Calculated properties

compound & space group & functional & result \\
\hline
monoclinic NaRuOBr$_4$ & C2/m & r2SCAN+rVV10 & distance between the nearest ruthenium and oxygen atoms 1.82 Å; distance between the nearest ruthenium and bromine atoms 2.50 Å; distance between the nearest sodium and bromine atoms 3.05 Å \\
hexagonal SrCuSi & P6$_3$/mmc & DFT (r2SCAN) & distance between the nearest copper and silicon atoms 2.36 Å; distance between the nearest strontium and copper atoms 3.33 Å \\
cubic HoRh$_3$C & Pm$\bar{3}$m & DFT (r2SCAN) & distance between the nearest rhodium and carbon atoms 2.07 Å; distance between the nearest holmium and rhodium atoms 2.92 Å \\
hexagonal NaLa$_3$SiS$_7$ & P6$_3$ & DFT (r2SCAN) & distance between the nearest silicon and sulfur atoms 2.10 Å; distance between the nearest sodium and sulfur atoms 2.76 Å; distance between the nearest lanthanum and sulfur atoms 2.93 Å \\